DFT results

Compound, Symmetry, System, Theory, Volume [Å³/atom]
hexagonal Zr3Si3P8, P-6, under 20 GPa, LDA, 14.4